At the PBEsol level, Cu3 Mg1 S2 Se2 (#156) shows a near-Fermi-level density of states (DOS, window half-width ≈ 0.4 eV) of 0.582 states/eV per atom.

According to r²SCAN, the Ni1 Pd1 Si2 (010) surface (#31) (slab thickness = 16.1 Å) has a γ$_{surf}$ of 1.81 J/m2.

According to PET-OMAD-S (machine-learned potential), C1 Ge2 Si3 (#119) has a heat of formation of 0.24 eV per atom.

At the PET-OMAD-S (machine-learned potential) level, Nb8CN5 (C222) shows a volume per atom of 11.8 Å³/atom.

According to r²SCAN, the O$_{N}$ defect (next to 2 Ru and 4 V) in N1 Ru1 V1 (#119) (1 out of 10) has a ΔE$_{sub}$ of -1.56 eV.

According to PBE+D3(BJ), a nanosheet of In1 Sb1 Te3 (#160) (2L) (remark: doubtful) has a vacuum work function of 5.10 eV.

According to PBE, La substituting for Ba in Ba2CaWS6 (I4/m) (1 in 6) (remark: doubtful) has a total spin moment per cell of 0.320 Bohr magnetons and a largest single-site spin moment (m$_{max}$) of 0.093 Bohr magnetons.

According to AM05, the orthorhombic MgGeN$_{2}$ (100) surface (#33) (slab thickness = 13.7 Å) has an IP of 4.60 eV.

According to PBEsol, the N$_{O}$ defect (site 1 of 3) in Mg4 O5 Zn1 (#71) (1 out of 25) has a lattice parameter a of 2.984 Å, a b of 4.235 Å, a cell parameter along the c axis of 14.97 Å, a mean dopant–neighbour distance over the 6 closest atoms of 2.112 Å and a relative change in mean atomic volume of 0.304 %.

At the PBEsol level, the neutral Y$_{Ag}$ defect in B2 AgY (Y-rich environment, 32 atoms per supercell) shows an E$_{form}$ of 1.13 eV.

At the rSCAN level, ScAlO3 (R32) shows a calculated E$_{gap}$ of 4.99 eV.

According to PBEsol, the Co1 Ni1 Pt2 (110) surface (#47) (slab thickness = 6.4 Å) has a near-Fermi-level density of states (DOS, window half-width ≈ 0.2 eV) of 1.314 states/eV per atom, a near-E$_{F}$ spin polarization of -63.60 % and a largest single-site spin moment (m$_{max}$) of 2.003 Bohr magnetons.